Simulation summary

## Ta₂AlC(0001)/SnSe(111) (Cmcm) Schottky contact
r2SCAN+rVV10 with HSE06 band edges results
remark: this method failed a lab check: a barrier's change between two metals on one substrate
barrier height Φ_Bn: 0.48 eV
barrier height Φ_Bp: 0.01 eV

## Ti2N on GaN(10-10)
r2SCAN with HSE06 band edges results
remark: this method failed its lab check
barrier height Φ_Bn: 0.79 eV
barrier height Φ_Bp: 2.37 eV

## TaB₂(101̄1)/trigonal La₂O₃(011̄1) Schottky contact
r2SCAN+rVV10 with HSE06 band edges results
remark: this method failed a lab check: a barrier's change between two metals on one substrate
barrier height Φ_Bn: 2.02 eV
barrier height Φ_Bp: 3.26 eV

## TiAl/BP(110)
r2SCAN with HSE06 band edges results
remark: this method failed a lab check: a barrier's change between two contacts on one III–V crystal; this method failed a lab check: a barrier's change between two nitrides or other such compounds on Si or Ge
barrier height Φ_Bn: 0.86 eV
barrier height Φ_Bp: 1.09 eV

## YB₁₂/α-Ga₂O₃(112̄0)
r2SCAN with HSE06 band edges results
remark: this method failed its lab check
barrier height Φ_Bn: -0.57 eV
barrier height Φ_Bp: 5.19 eV

## Co₂FeGa(111)/La₂O₂Se(0001) Schottky contact
r2SCAN+rVV10 with HSE06 band edges results
remark: this method failed a lab check: a barrier's change between two metals on one substrate
barrier height Φ_Bn: 0.97 eV
barrier height Φ_Bp: 2.29 eV

## Hf₅Al₃N(0001)/PrNbO₄(221̄) Schottky contact
r2SCAN+rVV10 with HSE06 band edges results
remark: this method failed a lab check: a barrier's change between two metals on one substrate; 4f levels left out
barrier height Φ_Bn: 0.69 eV
barrier height Φ_Bp: 4.55 eV

## P63/mmc PtSb(10-10) on R-3m YOF(0001)
r2SCAN+rVV10 with HSE06 band edges results
remark: this method failed a lab check: a barrier's change between two metals on one substrate
barrier height Φ_Bn: 3.73 eV
barrier height Φ_Bp: 2.93 eV

## NiAl/Ga₂AsSb(110)
r2SCAN with HSE06 band edges results
remark: this method failed a lab check: a barrier's change between two contacts on one III–V crystal; this method failed a lab check: a barrier's change between two nitrides or other such compounds on Si or Ge
barrier height Φ_Bn: 0.07 eV
barrier height Φ_Bp: 0.34 eV

## bcc W(110)/SrCN₂(011̄2) Schottky contact
r2SCAN+rVV10 with HSE06 band edges results
remark: this method failed a lab check: a barrier's change between two metals on one substrate
barrier height Φ_Bn: 1.51 eV
barrier height Φ_Bp: 2.90 eV

## GdB₆/ZnO(0001)
r2SCAN with HSE06 band edges results
remark: this method failed its lab check; 4f levels left out
barrier height Φ_Bn: -1.18 eV
barrier height Φ_Bp: 3.68 eV

## Mg₀.₉Nb₀.₁O₁.₁₅/Si₃Ge interface
r2SCAN with hybrid band edges results
remark: a learned potential made the glass; this method failed its lab check
conduction band offset (barrier for electrons): 1.575 eV
valence band offset (barrier for holes): 3.265 eV

## CuZn(110)–rock salt-structured KBr(001) interface
r2SCAN+rVV10 with HSE06 band edges results
barrier height Φ_Bn: 2.88 eV

## PdCoO₂(0001)/CdAs₂(110) Schottky contact
r2SCAN+rVV10 with HSE06 band edges results
remark: this method failed a lab check: a barrier's change between two metals on one substrate
barrier height Φ_Bn: 0.12 eV
barrier height Φ_Bp: 0.79 eV

## Ag(001)–wolframite-structured MgWO₄(010) interface
r2SCAN+rVV10 with HSE06 band edges results
barrier height Φ_Bn: 0.69 eV

## amorphous Al0.6Ca0.4O1.3 on Ge
r2SCAN with hybrid band edges results
remark: a learned potential made the glass; this method failed its lab check
conduction band offset (barrier for electrons): 3.037 eV
valence band offset (barrier for holes): 2.862 eV